formula  space group  system  method  remark  result  experimental value
zinc-blende Si0.5Ge0.5  -  Fe interstitial, an ordered alloy, net spin 3 μB at charge +1 and 2 μB at charge 0  HISS  this method missed its lab check  (+/0) level relative to the valence band maximum 1.11 eV; (+/0) level's depth below the conduction band minimum 0.24 eV  -
cubic Sc2O3  -  O vacancy, in its lowest form at each charge  r²SCAN  not checked against measurements  (+/0) level relative to the valence band maximum 3.49 eV; linear pressure coefficient of ε(+1/0) − E_VBM -3 meV/GPa; pressure coefficient of the depth of the (+1/0) charge transition level below the conduction band edge 11 meV/GPa  -
monoclinic HfO2  P21/c  interstitial H next to interstitial H, net spin 1 μB at charge -1 and 0 μB at charge -2, in a metastable form at charge -2  HSE06  one charge is never the lowest (negative U); the pair isn't bound at some charges  (-/2-) level relative to the valence band maximum 3.81 eV; (-/2-) level's depth below the conduction band minimum 1.91 eV  -
nitrogen incorporated in place of oxygen in an amorphous oxide of In, Ga and Zn in the atomic ratio 3:1:2  -  at an O site originally bonded to Ga at 1.88 Å, Zn at 1.98 Å, In at 2.11 Å, In at 2.27 Å  HSE06  a learned potential made the glass; not checked against measurements, and a related check on crystals missed; one site in one model; may include the glass's own relaxation  (+/-) level relative to the valence band maximum 1.25 eV  -
diamond (C)  -  substitutional O atom, in its lowest form at each charge  DD-r2SCAN  the spin is unsure  (+/0) level relative to the valence band maximum 2.10 eV; linear pressure coefficient of ε(+1/0) − E_VBM 10 meV/GPa; pressure coefficient of the depth of the (+1/0) charge transition level below the conduction band edge -4 meV/GPa  -
beta-Si3N4  -  vanadium atom occupying a Si lattice site, in its lowest form at each charge  DD-r2SCAN  not checked against measurements  (+/0) level relative to the valence band maximum 1.49 eV; linear pressure coefficient of ε(+1/0) − E_VBM 13 meV/GPa; pressure coefficient of the depth of the (+1/0) charge transition level below the conduction band edge 1 meV/GPa  -
Y_Mo in free-standing monolayer 2H-MoSe2  -  -  HSE06  such values missed their lab check  (+/0) level relative to the valence band maximum -0.12 eV; (+/0) level's depth below the conduction band minimum 2.09 eV; ε(+1/0) − E_vac -5.84 eV; (0/-) level relative to the valence band maximum 0.93 eV; (0/-) level's depth below the conduction band minimum 1.05 eV; ε(0/-1) − E_vac -4.79 eV  -
Si  -  substitutional Zn atom, in its lowest form at each charge  r²SCAN  the spin is unsure  (0/-) level relative to the valence band maximum 0.16 eV; linear pressure coefficient of ε(0/-1) − E_VBM -4 meV/GPa; pressure coefficient of the depth of the (0/-1) charge transition level below the conduction band edge -14 meV/GPa  Si (Fd-3m): defect level above the valence band 0.56 eV (for Zn, acceptor, upper of two levels)
Cu2O  Pn-3m  C atom occupying an O lattice site  G₀W₀@r2SCAN + r2SCAN relaxation energies  spin-orbit coupling matters here, and is left out; a charge may not be stable; the carriers probably lie mostly on the host's atoms; not converged with the cell's size; not checked against measurements  (-/2-) level relative to the valence band maximum 1.60 eV  -
ferroelectric orthorhombic ZrO2  -  Pd interstitial  DD-RSH-CAM  a lower state may be missing; less sure for a partly filled d or f shell; a charge may not be stable; this method missed its lab check  (4+/3+) level relative to the valence band maximum 1.89 eV; (4+/3+) level's depth below the conduction band minimum 4.58 eV; (3+/2+) level relative to the valence band maximum 1.94 eV; (3+/2+) level's depth below the conduction band minimum 4.53 eV  -
zinc-blende BP  F-43m  interstitial Ru  DD-RSH-CAM  a lower state may be missing; less sure for a partly filled d or f shell; a charge may not be stable; this method missed its lab check  (2+/+) level relative to the valence band maximum 0.00 eV; (2+/+) level's depth below the conduction band minimum 1.95 eV  -
4H-SiC  -  Ag atom occupying a Si lattice site, on the hexagonal site of Si, net spin 2 μB at charge +1 and 3 μB at charge 0  DD-r2SCAN  -  (+/0) level relative to the valence band maximum 0.41 eV; (+/0) level's depth below the conduction band minimum 3.09 eV  -
α-Al2O3  -  As interstitial  HSE06  a lower state may be missing; the guest may have taken a host atom's site; the host's gap may be too narrow; this method missed its lab check  (-/3-) level relative to the valence band maximum 5.92 eV; (-/3-) level's depth below the conduction band minimum 2.19 eV  -
isolated S adatom on an unsupported TiS3 monolayer  -  -  r2SCAN+rVV10+SOC  such values missed their lab check  (+/0) level relative to the valence band maximum 0.07 eV; (+/0) level's depth below the conduction band minimum 0.45 eV; ε(+1/0) − E_vac -5.52 eV  -
rutile GeO2  P42/mnm  P atom occupying a Ge lattice site  r2SCAN with HSE06 band edges + a hydrogenic model with r2SCAN's band mass  the host's gap may be too narrow; this method missed its lab check  (+/0) level relative to the valence band maximum 3.73 eV; (+/0) level's depth below the conduction band minimum 0.02 eV  -
interstitial S inside the layer in free-standing monolayer GaS  -  -  HSE06  such values missed their lab check  (0/-) level relative to the valence band maximum 3.40 eV; (0/-) level's depth below the conduction band minimum -0.16 eV; ε(0/-1) − E_vac -3.38 eV; (2+/0) level relative to the valence band maximum -0.02 eV; (2+/0) level's depth below the conduction band minimum 3.26 eV; ε(+2/0) − E_vac -6.79 eV  -
HfSiO4  I41/amd  hafnium–oxygen divacancy (V(Hf)–V(O)), in its lowest form at each charge  DD-r2SCAN  not checked against measurements  (2-/3-) level relative to the valence band maximum 5.42 eV; linear pressure coefficient of ε(-2/-3) − E_VBM -5 meV/GPa; pressure coefficient of the depth of the (-2/-3) charge transition level below the conduction band edge 29 meV/GPa  -
Nb_W in free-standing monolayer 2H-WS2  -  -  dielectric-dependent range-separated hybrid r2SCAN  such values missed their lab check  (0/-) level relative to the valence band maximum 0.93 eV; (0/-) level's depth below the conduction band minimum 1.99 eV; ε(0/-1) − E_vac -5.50 eV  -
CO on S's site in free-standing monolayer 2H-MoS2  -  -  dielectric-dependent range-separated hybrid r2SCAN  such values missed their lab check  (-/2-) level relative to the valence band maximum 2.93 eV; (-/2-) level's depth below the conduction band minimum -0.18 eV; ε(-1/-2) − E_vac -3.73 eV  -
Pt-substitutional Ir in freestanding ML 1T-PtSe2  -  -  dielectric-dependent range-separated hybrid r2SCAN  such values missed their lab check  (+/0) level relative to the valence band maximum 0.14 eV; (+/0) level's depth below the conduction band minimum 2.34 eV; ε(+1/0) − E_vac -6.30 eV; (0/-) level relative to the valence band maximum 0.98 eV; (0/-) level's depth below the conduction band minimum 1.49 eV; ε(0/-1) − E_vac -5.46 eV  -
tetragonal perovskite TiBaO3  -  F interstitial  HSE06  the perfect host is probably unstable at 0 K; a lower state may be missing; the host's gap is unsure; the guest may have taken a host atom's site; this method missed its lab check  (2+/+) level relative to the valence band maximum 0.69 eV; (2+/+) level's depth below the conduction band minimum 2.67 eV  -
α-quartz SiO2  P3221  Nb atom occupying a Si lattice site  HSE06  less sure for a partly filled d or f shell; the carriers may be the host's own; the host's gap may be too narrow; this method missed its lab check  (0/2-) level relative to the valence band maximum 6.83 eV; (0/2-) level's depth below the conduction band minimum 0.99 eV  -
AlSb  -  B interstitial  r2SCAN+rVV10 with HSE06 band edges  a lower state may be missing; spin-orbit coupling matters here, and is left out; a charge may not be stable  (0/-) level relative to the valence band maximum 1.01 eV; (0/-) level's depth below the conduction band minimum 0.75 eV  -
rutile TiO2  P42/mnm  Mo atom occupying a Ti lattice site  G₀W₀@r2SCAN + r2SCAN relaxation energies  less sure for a partly filled d or f shell; the host's gap is unsure; not converged with the cell's size; not checked against measurements  (2+/+) level relative to the valence band maximum 2.15 eV  -
α-Ga2O3  R-3c  Au on Ga's site  DD-RSH-CAM  spin-orbit coupling matters here, and is left out; less sure for a partly filled d or f shell; the host's gap may be too wide  (2+/+) level relative to the valence band maximum 2.50 eV; (2+/+) level's depth below the conduction band minimum 3.40 eV; (+/0) level relative to the valence band maximum 2.87 eV; (+/0) level's depth below the conduction band minimum 3.04 eV; (0/-) level relative to the valence band maximum 3.91 eV; (0/-) level's depth below the conduction band minimum 1.99 eV  -
an extra Tl atom in organosilicate glass (SiCOH) with CH2 as a quarter of its bridges  -  mean over cells' lowest sites  PBEsol on r2SCAN geometries  not checked against measurements; the glass is a bond-switching model; a charge between them is left out, as it didn't stay on the guest; inside a band  (3+/+) level relative to the valence band maximum -0.19 eV  -
Se-substitutional B in freestanding ML InSe  -  -  r2SCAN+rVV10  such values missed their lab check  (2+/+) level relative to the valence band maximum -0.58 eV; (2+/+) level's depth below the conduction band minimum 2.65 eV; ε(+2/+1) − E_vac -6.85 eV; (+/0) level relative to the valence band maximum 0.46 eV; (+/0) level's depth below the conduction band minimum 1.61 eV; ε(+1/0) − E_vac -5.80 eV  -
YAG (Al5Y3O12)  Ia-3d  C interstitial  r2SCAN with HSE06 band edges  a lower state may be missing; the host's gap may be too narrow  (2+/+) level relative to the valence band maximum 3.39 eV; (2+/+) level's depth below the conduction band minimum 2.87 eV; (-/2-) level relative to the valence band maximum 4.84 eV; (-/2-) level's depth below the conduction band minimum 1.41 eV  -
ordered Hf0.5Zr0.5O2  P21  C interstitial, an ordered alloy  r2SCAN with HSE06 band edges  a lower state may be missing; the host's gap may be too narrow  (-/2-) level relative to the valence band maximum 3.84 eV; (-/2-) level's depth below the conduction band minimum 1.87 eV  -
extra Al atom in borophosphosilicate glass with 3 B and 2 P per 14 Si  -  mean over cells' lowest sites  DD-PBE0 on r2SCAN geometries  not checked against measurements; the glass is a bond-switching model  (3+/+) level relative to the valence band maximum 3.34 eV; (+/0) level relative to the valence band maximum 6.41 eV  -
Si-substitutional N in freestanding ML WSi2N4  -  -  r2SCAN+rVV10+SOC  such values missed their lab check  (0/-) level relative to the valence band maximum 0.71 eV; (0/-) level's depth below the conduction band minimum 1.52 eV; ε(0/-1) − E_vac -4.51 eV  -
Zn_i in a-SiCN:H ([H] = 21 at.%)  -  mean over cells' lowest sites  HSE06 on r2SCAN geometries  not checked against measurements; the glass is a bond-switching model; the guest binds to a flaw of the glass in some cells  (2+/0) level relative to the valence band maximum 1.20 eV  -